DFT results

## reaction (MeCp)* + O* → cyclo[C(CH2)CHCHCHCH]* + OH* on Rh(100)
RPBE//rev-vdW-DF2 results
remark: not checked against measurements
reaction energy with each species adsorbed separately: -0.36 eV

## reaction Al(dmap)(CH3)2* → Al(dmap)(CH3)* + CH3* on Al-terminated Ni2Al3(10-11), dmap: 1-dimethylamino-2-propoxide
RPBE//rev-vdW-DF2 results
remark: this method puts whole depositions too far uphill
reaction energy with each species adsorbed separately: -0.84 eV

## Ru(CH3CH(CH2)CH3)F4(ad) + H(ad) → RuF4(ad) + CH3CH(CH3)CH3(ad) (RuAl(110) slab, Al/Ru termination)
RPBE//rev-vdW-DF2 results
remark: this method puts whole depositions too far uphill
reaction energy with each species adsorbed separately: -0.39 eV

## CH3CH2I* → CH2CH2I* + H* step on iridium(111) carrying 2.5 preadsorbed N,N'-dimethylacetamidinate (Me-amd) ligands per nm², 1.61 nm² cell, Me-amd: N,N'-dimethylacetamidinate
optB88-vdW//rev-vdW-DF2 results
remark: not checked against measurements
reaction energy with each species adsorbed separately: -0.20 eV

## reaction Al(Me-amd)Cl* → Al(Me-amd)* + Cl* on Al-terminated NiAl(100), Me-amd: N,N'-dimethylacetamidinate
RPBE//rev-vdW-DF2 results
remark: this method puts whole depositions too far uphill
reaction energy with each species adsorbed separately: 0.24 eV

## amorphous SiO2 (low density), reaction Si-O + HCl → Si-Cl + H-O of one molecule with one Si-O bond, site selected as typical, Si–O distance 1.62 Å, first shell of 4 O for the attacked Si and 2 Si for the leaving O, Si–O–Si = 123°
r2SCAN on r2SCAN+rVV10 geometries results
remark: the same calculation in r2SCAN+rVV10 missed its lab check on reaction energies; the glass is a bond-switching model
energy of the product minus that of the free molecule plus the empty glass: 1.03 eV